DFT results

PBEsol on rescaled r2SCAN geometries predicts that (111) cleavage with Au replacing Ir atoms at the fracture plane in Ir in Fm-3m (Γ_Au = 3.91 nm⁻² (1 per 4 primitive 2D cells), cell charge q = 0, cleaved between atomic planes spaced by 2.22 Å) (remark: the same calculation in r2SCAN missed its lab check) has a relaxed ΔW_sep per Au atom (bulk-to-surface E_seg, negative if embrittling) of -1.38 eV and a relative shift of the relaxed separation work from the pure-crystal value of -16.4 %.
harmonic transition-state theory on RPBE//rev-vdW-DF2 predicts that the reaction Si2Cl6* → SiCl2SiCl3* + Cl* on Si-terminated IrSi(011) (axes b < a < c) precovered with 5.1 F per nm² (periodic surface cell of 1.57 square nanometres) (remark: the saddle has no imaginary mode on a rigid slab; may be too fast, as any rise to the separated fragments isn't counted; the reactant is unbound in this method, so this means little) has a log10 of the rate constant of the forward reaction in s⁻¹ at 200 °C of -13.6, a log10 of the rate constant of the forward reaction in s⁻¹ at 300 °C of -9.2 and a log10 of the rate constant of the forward reaction in s⁻¹ at 400 °C of -6.1.
RPBE on rescaled r2SCAN geometries predicts that the O interstitial (O(i)) in Ta5N6 in P63/mcm (1 bar O2 atmosphere, in the absence of compound formation) (remark: not checked against measurements; the real crystal is probably full of vacancies, unlike this ideal one) has a common logarithm of the equilibrium O-to-host atom ratio in solid solution at 100 °C of -21.2, a common logarithm of the equilibrium O-to-host atom ratio in solid solution at 400 °C of -14.1 and a common logarithm of the equilibrium O-to-host atom ratio in solid solution at 800 °C of -10.7.
PBEsol ΔSCF on r2SCAN+rVV10 geometries predicts that an Al atom (in C4H10AlO; bonded to O and C, and to 2 N and Ga of the surface) of reacted AlMe2(OiPr) (split into C4H10AlO (on Ga and N) and CH3 (on Ga)) on clean (10-10) surface of GaN (adsorption density 1.01 nm⁻²) (remark: not checked against measurements; other products may be lower) has an Al 2p3/2 CLS (ref. Al bonded to O and 2 C in gas-phase DMAI) of -0.57 eV.
transition-state theory with Eckart tunneling on PW6B95-D3(BJ)//ωB97X-D3(BJ) gives the gas-phase abstraction Ti(CH3CH(CH3)O)4 + H → Ti(CH3CH(CH3)O)3(CH3C(CH3)O) + H2 (remark: not checked against measurements) a log10 k_HPL at 100 °C (k in cm³/molecule/s) of -11.0, a log10 k_HPL at 200 °C (k in cm³/molecule/s) of -10.9, a log10 k_HPL at 300 °C (k in cm³/molecule/s) of -10.8 and a log10 k_HPL at 400 °C (k in cm³/molecule/s) of -10.7.
r2SCAN+rVV10 predicts that the etch step (*O)3SiF + H(g) → (*O)2SiF• + *OH (H• breaking the Si-O back bond, from the O side) on α-cristobalite SiO2(101) with a surface fluorine density of 4.9 nm⁻² (lateral cell size: 1.63 nm²) has a ΔZPE‡ (relative to the adsorbed state) of 0.05 eV, a ZPE correction to the transition-state energy relative to the separated reactants of 0.08 eV, a ZPE correction to E_ads (before reaction) of 0.03 eV and a zero-point energy correction to the reaction energy relative to the separated reactants of 0.23 eV.
harmonic transition-state theory on optB88-vdW//rev-vdW-DF2 gives the reaction SiH3CH3* → CH3* + SiH3* on Si-terminated tetragonal MoSi2(112) precovered with 3.6 (Cp) per nm² (periodic surface cell of 1.65 square nanometres) (remark: the same calculation in rev-vdW-DF2 missed its lab check on clean surfaces' barriers; the barrier may be too high, as the path starts above the reactants' lowest state; the layer rearranges into a higher form than its reference, and a lower one may exist; the search may have missed a lower arrangement of the layer) a log10 of the rate constant of the forward reaction in s⁻¹ at 200 °C of -16.8, a log10 of the rate constant of the forward reaction in s⁻¹ at 300 °C of -12.0, a log10 of the rate constant of the forward reaction in s⁻¹ at 400 °C of -8.6 and a log10 of the unblocked reaction probability per gas-surface encounter at 300 °C (no blocking by the layer) of -23.9.
PBEsol on r2SCAN geometries gives an interstitial Sc atom in fluorinated silicate glass (SiOF) containing 7% F (+2 charge state, Fermi level at the middle of the gap, averaged over supercells using the most stable site in each) (remark: not checked against measurements; the glass is a bond-switching model) an insertion energy relative to bulk Sc of 0.59 eV and a solution energy relative to a free scandium atom of -3.94 eV.
rev-vdW-DF2 gives the reaction Ru(CH2CHCHCH2)(PhEt)* + O* → Ru(cyclo[C(CHCH3)CHCHCHCHCH])(CH2CHCHCH2)* + OH* on Ru(0001) precovered with 7.5 O per nm² (1.59 nm² cell, PhEt: ethylbenzene) (remark: this method missed its lab check on clean surfaces' barriers; an adsorbate's ring lies on the surface, and has nearly left its metal; an adsorbed state may be short-lived; the barrier may be far too high, as the path may not begin at the reactant's lowest pose; the barrier may be too low, as DFT didn't follow the whole path) a ΔE‡ from the separately adsorbed reactants of 1.25 eV.
r2SCAN ΔSCF on r2SCAN+rVV10 geometries predicts that an F atom (bonded to Si of the surface; one of 2 alike) of reacted F2 (split into 2 × F (on Si)) on clean (0001) surface of β-Si3N4 (adsorption density 0.67 nm⁻²) (remark: its lab check passed, but had no case like this; the surface is metastable, as it has a lower form; other products may be lower) has a F 1s binding energy (referenced to the vacuum level of the adsorbate-free surface, calibrated to one measured line) of 691.13 eV.
ωB97M-V//ωB97X-D3(BJ) gives the gas-phase ligand-exchange reaction TaH2F3 + SiH4 → TaH3F2 + SiH3F (remark: not checked against measurements) an enthalpy of activation at 298 K (singlet pathway, from separated reactants) of 55.5 kJ/mol.
LAK on r2SCAN geometries gives a Ga atom (bonded to 4 O; 3.65 Å from the defect) at interstitial H (charge +1; as a hydroxyl; nearest metals Ga at 2.4 Å, Zn at 2.5 Å, Zn at 2.6 Å, Ga at 2.8 Å and Ga at 3.1 Å) in amorphous Ga-Zn-O with Ga:Zn = 2:1 (remark: such values missed their lab check; a learned potential made the glass) a ⁷¹Ga NMR quadrupolar coupling parameter C_Q of -16.2 MHz.
LAK on r2SCAN geometries predicts that an O atom (bonded to 3 Ga; to 3 Ga and 1 Zn without the defect; 2.03 Å from the defect) at an O vacancy (charge 0; the missing O was bonded to 3 Ga; nearest metals Ga at 1.5 Å, Ga at 1.7 Å, Ga at 2.4 Å, Ga at 3.1 Å and Ga at 3.4 Å) in amorphous Ga-Zn-O with Ga:Zn = 5:1 (remark: such values missed their lab check; a learned potential made the glass) has a ¹⁷O quadrupolar coupling constant C_Q of 5.10 MHz.
rev-vdW-DF2 gives the reaction CoH(PF3)2* → Co(PF3)2* + H* on Co/Si-terminated CoSi2(110) (remark: this method missed its lab check) a transition-state energy relative to the adsorbed reactant of 0.35 eV.
DFT (PBEsol) gives polar orthorhombic (Pca21) Hf0.5Zr0.5O2 with Ti on 12.5% of the cation sites ((111) film at -2% biaxial strain, one quasi-random Hf14Zr14Ti4O64 cell, uniform polarization reversal with oxygen crossing the cation planes, through Pbcm) (remark: the same calculation in r2SCAN+rVV10 missed its lab check; real films switch at far lower fields) an intrinsic coercive field from max. dE/dP along the path, forward switching of 13.4 MV/cm and a theoretical intrinsic coercivity from the steepest slope of the polarization-reversal path, backward of 12.9 MV/cm.
r2SCAN on HSE06 geometries gives Ga on Al's site next to Mg on Al's site in θ-Al2O3 in C2/m (charge +1, spin 1, on the Al site with 4 O at a mean 1.77 Å and the Al site with 6 O at a mean 1.93 Å, about C1 symmetry, nucleus: O with 3 Al at 1.77 to 1.87 Å, 5.03 Å from the atom with the most spin) (remark: in a test radical the isotropic part was over 25% off the all-electron value) an a_iso(¹⁷O) of -6.76 MHz and an electron–nuclear dipolar coupling constant T for ¹⁷O (A∥ = A_iso + 2T) of -6.50 MHz.
r2SCAN meta-GGA gives Zr on the Al site paired with a N interstitial (Zr(Al)–N(i)) in wurtzite AlN (charge -2, Cs symmetry, local vibrational mode: the 3rd highest of 3, mostly of atoms other than the defect's N) a Δω_harm (¹⁴N → ¹⁵N at the defect N) of -2.1 cm⁻¹ and a ¹⁴N → ¹⁵N isotope shift of the harmonic frequency for an N atom 2.31 Å from the defect N atom of -25.6 cm⁻¹.
RPBE//rev-vdW-DF2 gives RhCl(CO)2* → Rh(CO)2* + Cl* on Rh(111) precovered with 15.9 Zn/nm² (periodic surface cell of 1.01 square nanometres) a saddle-point energy with respect to the gaseous reactant of -0.94 eV and an E_TS(covered) − E_TS(clean), both relative to the gas phase of 0.79 eV.
HSE06 hybrid DFT predicts that Sn on the Hf site paired with Sn on the Hf site (SnHf–SnHf) in monoclinic HfO2 in P21/c (charge +1, spin 1/2, about C1 symmetry, nucleus: Hf with 7 O at 2.03 to 2.21 Å, 2.18 Å from the atom with the most spin) (remark: the isotropic part lacks core polarization) has a hafnium-177 hyperfine interaction tensor eigenvalue closest to zero of -15.2 MHz, a ¹⁷⁷Hf principal hyperfine coupling constant (middle by magnitude) of -16.2 MHz and a ¹⁷⁷Hf HFC principal value A_ii (greatest in magnitude) of -17.7 MHz.
HISS gives As on the O site (AsO) in bixbyite In2O3 in Ia-3 (spin magnetic moments of 0 and 1 μB in charge states +5 and +4, respectively, metastable in charge state +5) (remark: it has rearranged away from the named sites; one charge is never the lowest (negative U); an unsure charge correction; such values missed their lab check) a relaxation energy in charge state +5, from the equilibrium geometry of charge state +4 of 1.93 eV.
r2SCAN+rVV10 with PBEsol's Born charges and ε∞ predicts that anatase TiO2 with 1 Dy for Ti and 1 interstitial H in 16 formula units (lowest arrangement found, stress-free, space group Pm, the ideal anatase cell's axes a ≤ b, single domain at 0 K and fixed strain) (remark: this method missed its lab check; functionals disagree on whether it's polar) has an a-axis large-signal dielectric constant κ for a ±1 MV/cm field swing of 53.6, a ΔP_a at E = 1 MV/cm of 4.66 μC/cm² and an energy storage density at 1 MV/cm along the a axis of 2.31 J/cm³.
optB86b-vdW on r2SCAN geometries gives vacancy-assisted vanadium migration in RuSi in Pm-3m (substituting for Si, as a complex with a vacant Si site) (remark: the same calculation in r2SCAN missed its lab check; the lone guest isn't fully relaxed; a moment differs between the k-meshes) an activation energy for diffusion with a frozen-in vacancy concentration of 3.53 eV.
harmonic transition-state theory on optB88-vdW//rev-vdW-DF2 gives the reaction Pt(MeCp)(CH3)3* + H* → Pt(CH3)3* + MeCpH* on Pt(111) (MeCpH: 1-methylcyclopentadiene) (remark: the same calculation in rev-vdW-DF2 missed its lab check on barriers; only an estimate, as no saddle converged) a log10 of the forward reaction rate per site in s⁻¹ at unit coverages and 200 °C of 5.3, a log10 of the forward reaction rate per site in s⁻¹ at unit coverages and 300 °C of 6.7, a log10 of the forward reaction rate per site in s⁻¹ at unit coverages and 400 °C of 7.7 and a log10 of the reverse rate constant in s⁻¹ at 300 °C, per site at unit coverages of -10.2.
r2SCAN+rVV10 with HSE06 band edges gives Nb on Mg's site in MgZnSe2 in P-4m2 (an ordered alloy) (remark: less sure for a partly filled d or f shell; a charge may not be stable; an unsure finite-size correction; the host's gap may be too narrow) a (3+/2+) CTL above the VBM of 0.28 eV and a (3+/2+) CTL below the CBM of 2.67 eV.
LC-ωPBE-D3(BJ)/SMD//B3LYP-D4 gives the aqueous reaction with reactants Si(OH)2(CH3)2 and H2O and products CH4 and Si(OH)3(CH3) (1 M undissociated species in pure water, implicit solvent only) (remark: checked against only a few measurements) a reaction Gibbs energy Δ_rG at 25 °C of -100.0 kJ/mol.
rev-vdW-DF2 predicts that the reaction H2O* → OH* + H* on Mo(321) precovered with 7.2 Br per nm² (1.11 nm² cell) (remark: not checked against measurements) has a reaction energy at infinite separation of the adsorbed species of -1.24 eV.
r2SCAN+rVV10 gives one Zr atom on free-standing graphene with a single C vacancy whose 3 rim atoms are replaced by N (at its deepest site) a vertical distance from the sheet midplane of 1.27 angstrom, a net atomic charge of Zr from Bader analysis of 1.93 e, a nearest-neighbor Zr–N distance of 2.07 angstrom and a nearest-neighbor Zr–C distance of 2.34 angstrom.
r2SCAN meta-GGA predicts that a Si vacancy containing extra H near the interface of amorphous SiO2 on amorphous InGaZnO4 (at a depth of 1.8 Å in amorphous SiO2 from interface 1) (remark: one site in one model; shallow levels aren't counted; the passivant doesn't stay bonded at the defect; the defect moves or rebonds away from this site; includes a wider rearrangement of the stack) has an equilibrium charge state for E_F = E_VBM of a-InGaZnO4 of 1 e and a thermodynamically stable charge state for E_F at the a-InGaZnO4 CBM of -3 e.
ωB97M-V//ωB97X-D3(BJ) gives the CoCl2···Si2H6 precursor complex on the gas-phase silylation pathway to Co(SiH3)Cl + SiH3Cl (quartet state) (remark: not checked against measurements) an enthalpy change from the free reactants at 298 K of -33.1 kJ/mol.
harmonic transition-state theory on RPBE//rev-vdW-DF2 predicts that the reaction TiBr4* → TiBr3* + Br* on Al-terminated γ-TiAl(110) precovered with 3.7 CH3CH(CH2)CH3 per nm² (periodic surface cell of 1.37 square nanometres) (remark: the surface itself rearranges; the layer rearranges into a higher form than its reference, and a lower one may exist; may include a further rebuilding of the surface; getting through the layer probably has a higher barrier; no saddle, as the path falls straight to the products; may be too fast, as any rise to the separated fragments isn't counted) has a log10 of the unblocked reaction probability per gas-surface encounter at 300 °C (no blocking by the layer) of -24.5.
r2SCAN+rVV10 gives an orthorhombic (Pca2_1) ZrO2(001) ferroelectric capacitor with Mo(110) electrodes at zero bias (8 cation planes thick, bcc Mo strained to fit the film, abrupt single-domain model, polarization counted from cubic fluorite, with 1/2 F added for each outermost cation at its top interface, polarized away from the top interface) (remark: not checked against measurements) an out-of-plane E-field in the film (negative if depolarizing) of -0.2 MV/cm.
PBEsol (partly with r2SCAN force constants) + T-matrix and Boltzmann transport gives As on the O site (AsO) in alpha-Ga2O3 in R-3c (charge state +5, off-site As (interstitial–vacancy-like), free-carrier scattering neglected, directionally averaged) (remark: the same calculation in r2SCAN missed its lab check on dopants that give free carriers; the defect's scattering is probably a little low) a lattice thermal conductivity κ_L (300 K, 1e17 defects/cm³) of 15.2 W/m·K, a κ_ph (T = 300 K, n_def = 1 × 10¹⁸ cm⁻³) of 15.0 W/m·K, a κ_L at room temperature with 1 × 10¹⁹ defects/cm³ of 13.6 W/m·K and a κ_latt(300 K) at a defect concentration of 1×10²⁰ cm⁻³ of 8.41 W/m·K.